First-principles data

crystal; space group; case; theory; remark; result
ordered In0.5Ga0.5Sn; P4/mmm; -; r²SCAN+D3(BJ); doubtful: the k-mesh, or the interpolation on it, may be too coarse; density of states N(E) averaged over approximately EF ± 0.4 eV 0.374 states/eV per atom
CaHf2Ni9; C2/m; Fe substituting for Ni (site 2 of 3), 1 in 27; HSE12; doubtful: the run may have ended in a false, metastable or unconverged electronic or spin state; "density of states N(E) averaged over approximately EF ± 0.4 eV 0.319 states/eV per atom; spin polarisation near the Fermi level 4.02 %; total spin magnetic moment of the cell 15.97 μ_B; largest single-site spin moment (m_max) 3.276 μ_B"